Simulation summary

r2SCAN+rVV10 with HSE06 band edges gives a film of Hf(0001) [P6<sub>3</sub>/mmc] on ZrO<sub>2</sub>(101) [P4<sub>2</sub>/nmc] (remark: this method failed a lab check: a barrier's change between two metals on one substrate) an electron injection barrier of 1.03 eV and a hole injection barrier of 4.66 eV. r2SCAN+rVV10 with HSE06 band edges gives a W(110)/rhombohedral perovskite-structured LaAlO<sub>3</sub>(10−10) stack an electron injection barrier of 1.49 eV. r2SCAN meta-GGA predicts that the (001) surface of Hf6NiAlSb (space group I4cm) (no spin) has a surface energy σ of 1.50 J/m². r2SCAN+rVV10 gives R-3m HgIn(10-14) on Pmc21 AlGaN2(110) [wurtzite (10-10)], fit 2 (remark: this method failed a lab check: work of separation) a separation work of 1.26 J/m². r2SCAN+rVV10 with HSE06 band edges gives the MgF<sub>2</sub>(100) [P4<sub>2</sub>/mnm]/RbNdO<sub>2</sub>(10-14) [R-3m] interface (remark: 4f levels left out) a hole barrier from MgF<sub>2</sub> into RbNdO<sub>2</sub> of -4.78 eV and an electron barrier from RbNdO<sub>2</sub> into MgF<sub>2</sub> of 0.0596 eV. r2SCAN+rVV10 with HSE06 band edges gives the ZrSiO<sub>4</sub>(100) [I4<sub>1</sub>/amd]/Pd<sub>3</sub>P<sub>2</sub>S<sub>8</sub>(0001) [P-3m1] interface a hole barrier from ZrSiO<sub>4</sub> into Pd<sub>3</sub>P<sub>2</sub>S<sub>8</sub> of -0.885 eV and an electron barrier from Pd<sub>3</sub>P<sub>2</sub>S<sub>8</sub> into ZrSiO<sub>4</sub> of 3.08 eV. r2SCAN+rVV10 predicts that a ThP(100) [Fm-3m]/Ge(100) [Fd-3m] junction has a minimum atom–atom distance between film and substrate of 3.22 angstrom and a dipole-induced potential shift at the interface of -1.81 eV. r2SCAN+rVV10 gives a MnSb(10-11) [P6<sub>3</sub>/mmc]/BaTe<sub>3</sub>(100) [P-42<sub>1</sub>m] junction a minimum atom–atom distance between film and substrate of 2.59 angstrom and a dipole-induced potential shift at the interface of -1.50 eV. r2SCAN+rVV10 with HSE06 band edges gives P41212 SiO2(101) on P-3m1 HfS2(0001) a hole barrier from SiO<sub>2</sub> into HfS<sub>2</sub> of -2.88 eV and an electron barrier from HfS<sub>2</sub> into SiO<sub>2</sub> of 2.83 eV. r2SCAN+rVV10 gives Fm-3m TiN(100) on I-42d CdSnP2(100) a minimum atom–atom distance between film and substrate of 2.57 angstrom and a dipole-induced potential shift at the interface of -1.84 eV. r2SCAN+rVV10 with HSE06 band edges gives Fm-3m SrO(100) on Pca21 ZrO2(100) a hole barrier from SrO into ZrO<sub>2</sub> of 0.854 eV and an electron barrier from ZrO<sub>2</sub> into SrO of 0.128 eV. r2SCAN meta-GGA gives the Th-Ni-Al compound ThNi<sub>4</sub>Al (space group No. 65) a magnetic moment per atom of 0.00 μB/atom.